First-principles data

Calculations on a neutral Zr vacancy in ZrMoN2 in P-6m2 (36-atom cell) with LDA yield a density of states within about 0.4 eV of the Fermi level of 0.292 states/eV per atom. With MACE-MPA-0 (machine-learned potential), we obtain for In2SiGeO7 in Cm, No. 8 a bulk modulus of 129 GPa. Calculations on a (10-10)-oriented surface of Al3Ni2Ti in P-3m1, No. 164 (film 7.2 angstroms in thickness) with LDA yield a work function of 4.33 eV. With rSCAN, we obtain for wurtzite AlN in P63mc a calculated band gap of 4.93 eV. In experiments on AlN (P63mc), the band gap is 6.2 eV (2H, 300 K).